First-principles data

Crystal, Space group, Theory, Net magnetic moment [μB/atom]
Cd4ZnS5, I-4, r2SCAN+rVV10, 0.00